Crystal	Symmetry	Theory	Computed maximum bandgap in the neighbourhood of the Fermi energy [eV]	Computed E_gap (HOMO-LUMO) [eV]
Ge4 Si3 Sn1	No. 115	PBE	0.269	0.269